Within r2SCAN+rVV10, RbScTe2 in R-3m, rhombohedral is found to have a crystallographic density Dx of 4.76 g/cm3, an E_compound − E_competing phases of -58 meV atom⁻¹ and a cohesive energy of the solid of 3.99 eV per atom.
TlLa3O6 in Ia-3, cubic was studied in r2SCAN meta-GGA, where its crystallographic density Dx equals 6.75 g/cm3, its E_compound − E_competing phases equals 81 meV atom⁻¹ and its cohesive energy of the solid equals 5.99 eV per atom.
Within r2SCAN+U, BaVF6 in P-1, triclinic is found to have a crystallographic density Dx of 4.52 g/cm3 and an E_compound − E_competing phases of -91 meV atom⁻¹.
Within r2SCAN meta-GGA, Eu2Ni2Ir in Immm, orthorhombic is found to have a crystallographic density Dx of 10.66 g/cm3, an E_compound − E_competing phases of 29 meV atom⁻¹, a cohesive energy of the solid of 4.49 eV per atom and a D(EF) of 1.24 per eV per atom.